DFT results

According to HSE06, Cu2Al5 [R-3m] has a D(E) averaged from about 0.4 eV below to about 0.4 eV above E_F of 0.291 states/eV per atom.
At the LDA level, the Fe-Pt-Pd-Ni compound Fe3PtPd3Ni5 [Pm, No. 6] shows a D(E) averaged from about 0.4 eV below to about 0.4 eV above E_F of 0.983 states/eV per atom, a spin polarisation in the vicinity of the Fermi level of -59.50 % and a highest spin moment of any atom of 3.010 Bohr magnetons.
At the PBEsol level, the neutral point defect Rh_{In} (site 3 of 3) in Ca-Rh-In compound Ca2RhIn8 [P4/mmm, No. 123] (33-atom cell) shows a D(E) averaged from about 0.4 eV below to about 0.4 eV above E_F of 0.441 states/eV per atom.
At the HSE06 level, In substituting for Sn in MgRhCuSn [F-43m] (25% In) (remark: doubtful) shows a D(E) averaged from about 0.4 eV below to about 0.4 eV above E_F of 0.283 states/eV per atom.
At the PBEsol level, the point defect Ga_{Si} in WTi2C2Si [P63/mmc, No. 194] (1 in 8) shows a D(E) averaged from about 0.4 eV below to about 0.4 eV above E_F of 0.451 states/eV per atom.
At the HSE12s level, the Nb-Rh compound NbRh [P2/m, No. 10] shows a D(E) averaged from about 0.4 eV below to about 0.4 eV above E_F of 0.761 states/eV per atom.
According to PBEsol, the point defect In_{Ag} in Sr-Ag-Ga-Sn compound SrAg2GaSn [I4mm, No. 107] (1 in 10) has a D(E) averaged from about 0.4 eV below to about 0.4 eV above E_F of 0.399 states/eV per atom.
According to LDA, ScPd2Ni [P4/mmm] has a D(E) averaged from about 0.4 eV below to about 0.4 eV above E_F of 0.932 states/eV per atom and a highest spin moment of any atom of 0.002 Bohr magnetons.
According to r²SCAN+D3(BJ), ZrNbMoN3 [P-3m1] has a D(E) averaged from about 0.4 eV below to about 0.4 eV above E_F of 0.391 states/eV per atom.
At the PBEsol level, PbSiC2 [Amm2, No. 38] shows a D(E) averaged from about 0.4 eV below to about 0.4 eV above E_F of 0.270 states/eV per atom.
At the vdW-DF-cx level, a neutral Au-on-In antisite (4-fold site) in In2CuAu3Sn3 [P3m1] (36-atom cell) shows a D(E) averaged from about 0.4 eV below to about 0.4 eV above E_F of 0.358 states/eV per atom.
At the LDA level, the neutral point defect Sn_{Au} in AuSnSb (gold tin antimonide) [F-43m, No. 216] (24-atom cell) shows a D(E) averaged from about 0.4 eV below to about 0.4 eV above E_F of 0.370 states/eV per atom.